Computed values

TiVB₂ (P2₁/m, monoclinic), 4 + 4 superlattice | r2SCAN | mean distance from V to its 7 nearest neighbours 2.294 Å | mean distance from Ti to its 7 nearest neighbours 2.341 Å